Computed values

Q: What does DFT-r2SCAN give for NbMnGa$_2$ (P4/mmm)?
A: The width of the hyperbolic region is 0.00 eV and the mean interband ε″ (800–2500 nm) is 35.

Task: estimate the DFT-r2SCAN result for WPd2Ag (P4/mmm).
Answer: width of the hyperbolic region 0.00 eV and mean interband ε″ (800–2500 nm) 40

Q: What does DFT-r2SCAN give for La$_8$IrGa$_2$ (C2/m)?
A: The width of the hyperbolic region is 0.00 eV and the mean interband ε″ (800–2500 nm) is 48.

Task: estimate the DFT-r2SCAN result for PtInGa$_3$ (P2$_1$/m).
Answer: width of the hyperbolic region 0.00 eV and mean interband ε″ (800–2500 nm) 58